{"formula": "In5N4P", "sg": "No. 160", "case": "(11-20) face, thickness t = 5.4 Å", "xc": "r2SCAN+D4+SOC", "IP [eV]": 5.1}
{"formula": "In2Al2BAs5", "sg": "No. 160", "case": "(11-20) face, thickness t = 4.0 Å", "xc": "DFT-r2SCAN", "IP [eV]": 5.4}
{"formula": "BeCuGaSe3", "sg": "No. 8", "case": "(010) face, thickness t = 3.8 Å", "xc": "TASK", "IP [eV]": 5.2}
{"formula": "Cs2VCl4Br2", "sg": "No. 139", "case": "(100) face, thickness t = 11.0 Å", "xc": "DFT-HSE06", "IP [eV]": 7.4}
{"formula": "Rh2O3(II)-type indium(III) oxide", "case": "(010) face, thickness t = 8.3 Å", "expt.": "In2O3 (Ia-3): ionisation energy = 8.15 eV", "xc": "DFT (LDA)", "IP [eV]": 6.7}
{"formula": "perovskite InCrO3", "case": "(100) face, thickness t = 10.7 Å", "xc": "DFT-HSE06", "remark": "not the ground state", "IP [eV]": 6.3}
{"formula": "Sr4PbS5", "sg": "I4/m", "case": "(110) surface, 13.3 Å film", "xc": "DFT-PBEsol", "IP [eV]": 4.0}
{"formula": "Ag2SiSeTe2", "sg": "No. 36", "case": "(010) face, thickness t = 3.7 Å", "xc": "DFT-PBEsol", "IP [eV]": 5.2}
{"formula": "Mg2Cd2S3Te", "sg": "No. 156", "case": "(11-20) face, thickness t = 8.4 Å", "xc": "sX-LDA", "IP [eV]": 6.0}
{"formula": "Ga3Al2P4Sb", "sg": "No. 44", "case": "(010) face, thickness t = 4.0 Å", "xc": "DFT-r2SCAN", "IP [eV]": 4.9}
{"formula": "FrSeO2F", "sg": "P21/m", "case": "(010) surface, 13.2 Å film", "xc": "BEEF-vdW", "IP [eV]": 6.7}
{"formula": "TaNO", "sg": "No. 12", "case": "(001) face, thickness t = 6.4 Å", "xc": "DFT-r2SCAN", "IP [eV]": 6.2}
{"formula": "GaAlPAs", "sg": "P3m1", "case": "(11-20) surface, 3.9 Å film", "xc": "MS2", "IP [eV]": 5.9}
{"formula": "Ba2GeO2Te2", "sg": "P21/m", "case": "(010) surface, 6.4 Å film", "xc": "DFT-r2SCAN", "IP [eV]": 5.2}
{"formula": "Rh2WO6", "sg": "No. 136", "case": "(001) face, thickness t = 4.5 Å", "xc": "rMS-RPBEl", "IP [eV]": 4.5}
{"formula": "IrAsTe", "sg": "No. 14", "case": "(100) face, thickness t = 12.4 Å", "xc": "DFT-HSE06", "IP [eV]": 5.1}
{"formula": "Ra2PdO3", "sg": "Immm", "case": "(001) surface, 20.2 Å film", "xc": "DFT-r2SCAN", "IP [eV]": 2.1}
{"formula": "In3P2As", "sg": "No. 31", "case": "(100) face, thickness t = 4.2 Å", "xc": "r2SCAN+D4+SOC", "IP [eV]": 5.5}
{"formula": "InMnGaF6", "sg": "No. 149", "case": "(11-20) face, thickness t = 5.4 Å", "xc": "DFT-PBEsol", "IP [eV]": 5.1}
{"formula": "MgPb3S3Se", "sg": "No. 8", "case": "(010) face, thickness t = 8.2 Å", "xc": "DFT (LDA)", "IP [eV]": 5.0}
{"formula": "TlCuZrSe3", "sg": "Cmcm", "case": "(110) surface, 11.0 Å film", "xc": "DFT-r2SCAN", "IP [eV]": 5.2}
{"formula": "HfSnO4", "sg": "No. 13", "case": "(001) face, thickness t = 10.5 Å", "xc": "DFT-HSE06", "IP [eV]": 7.8}
{"formula": "Cs3F2Cl", "sg": "No. 164", "case": "(10-10) face, thickness t = 11.4 Å", "xc": "DFT-HSE06", "IP [eV]": 6.4}
{"formula": "VAlO3", "sg": "No. 11", "case": "(100) face, thickness t = 9.8 Å", "xc": "DFT-r2SCAN", "remark": "not the ground state", "IP [eV]": 4.9}